{"formula": "In2LaO4", "sg": "Cmcm", "xc": "vdW-DF-cx", "remark": "doubtful: it includes the strain energy of another functional's geometry", "ΔEf [eV/atom]": -2.17}
{"formula": "MgZn3Se2Te2", "sg": "Cmm2", "xc": "DFT-r2SCAN", "ΔEf [eV/atom]": -0.81}
{"formula": "Ba3CdGa3Sr3Zn2", "sg": "Imm2", "xc": "DFT-PBEsol", "ΔEf [eV/atom]": -0.27}
{"formula": "Fe4IrMnSi2", "sg": "P-4m2", "xc": "DFT-PBEsol", "ΔEf [eV/atom]": -0.36}